Computed values

formula & space group & functional & result \\
\hline
C8H24Cu5N34 & P-1, #2 & r²SCAN+rVV10 & volume per atom 10.0 Å³/atom \\
Sc3Cu3Ga8 & Immm & r²SCAN & Ga 4p orbital occupancy per atom 2.4; Ga 4p-band center vs. EF (occupied states) -3.96 eV \\
MnNpBr6 & R-3, #148 & r²SCAN+U & magnitude of the Mn spin magnetic moment with spin-orbit coupling 4.56 μ_B; magnitude of the Np spin magnetic moment with spin-orbit coupling 2.90 μ_B; total spin magnetic moment with spin-orbit coupling 7.88 μB per formula unit \\
Bi4Te5S & Cm, #8 & r²SCAN+rVV10 & single-crystal elastic constant C11 31.6 GPa; single-crystal elastic constant C12 15.6 GPa; single-crystal elastic constant C13 19.7 GPa; single-crystal elastic constant C22 72.3 GPa; single-crystal elastic constant C23 22.4 GPa; single-crystal elastic constant C33 65.0 GPa \\
Sc6Ge2As3Te & C2/m, #12 & r²SCAN & PDOS(EF) of tellurium 5p orbitals per eV per atom of Te 0.087 \\
Ga2CrTe4 & P-3m1, #164 & r²SCAN+rVV10 & volume per atom 29.5 Å³/atom \\
Fe6NiPt & Cmmm & r²SCAN & wavelength of the dip in R(λ) 410 nm; dip reflectance 51 % \\
TbMn2 & Cmcm, #63 & r²SCAN & first-neighbor distance r(Mn–Mn) 2.72 Å; closest Tb–Mn contact distance 3.14 Å \\
La3Au4Ga4 & Immm & r²SCAN & width of the energy range where the principal components of Re ε differ in sign 0.00 eV; avg. Im ε_inter for λ from 800 to 2500 nm 35 \\
Cu2Zn3Ga & C2/m, #12 & r²SCAN & PDOS(EF) of copper 3d orbitals per eV per atom of Cu 0.058; PDOS(EF) of zinc 3d orbitals per eV per atom of Zn 0.006; PDOS(EF) of gallium 4s orbitals per eV per atom of Ga 0.042; PDOS(EF) of gallium 4p orbitals per eV per atom of Ga 0.33 \\
SrAuGe & P-6m2, #187 & r²SCAN & DOS(EF) 0.48 per eV per atom \\
CaLaAg2 & Fm-3m & r²SCAN & average QTAIM charge of Ca 1.33 e; average QTAIM charge of La 1.32 e; average QTAIM charge of Ag -1.33 e \\
Cs2MnICl6 & I4/mmm, #139 & r²SCAN+U+rVV10 & energy above the ground-state hull 82 meV per atom; crystal density 3.32 g/cc; E_form (SOC) -1.486 eV per atom \\
BaCoRhAs2 & I-4m2, #119 & r²SCAN & intraband plasma frequency 3.31 eV; √⟨v_F²⟩ 4.03 ×10⁵ m/s; resistivity–mean free path product (ρλ) 20.3 ×10⁻¹⁶ Ω m²; smallest intraband plasma frequency 2.44 eV; maximum plasma frequency 3.66 eV; product of bulk resistivity and mean free path (ρ0λ) along the optimal axis 16.5 ×10⁻¹⁶ Ω m² \\
LuScO2 & R-3m, #166 & r²SCAN & single-crystal elastic constant C11 193 GPa; single-crystal elastic constant C12 72.3 GPa; single-crystal elastic constant C13 97.5 GPa; single-crystal elastic constant C33 291 GPa; single-crystal elastic constant C44 56.7 GPa; single-crystal elastic constant C14 -11.9 GPa \\
ScRu6Al5 & Immm, #71 & r²SCAN & Re εr at 633 nm wavelength -3.2; imaginary part of the dielectric function at 633 nm 5.6 \\